{"formula": "orthorhombic Ba2BiNbO6", "sg": "Amm2", "xc": "PBE", "atomic volume [Å3/atom]": 17.6}
{"formula": "monoclinic Cd2Sc2InGaO8", "sg": "C2/m", "case": "biaxially strained by -1% in the (010) plane", "xc": "PBE", "atomic volume [Å3/atom]": 13.2}
{"formula": "In4P3As", "sg": "Cm", "case": "+0.5% biaxial strain in the (010) plane", "xc": "GFN1-xTB (tight binding)", "atomic volume [Å3/atom]": 27.1}
{"formula": "trigonal VW3CN3", "sg": "P3m1", "xc": "PBEsol", "crystal density [g cm⁻³]": 13.93, "mean nearest-neighbour distance [Å]": 2.146, "a [Å]": 2.842, "unit-cell edge length c [Å]": 11.19, "average distance from the V site to its 6 nearest neighbors [Å]": 2.118}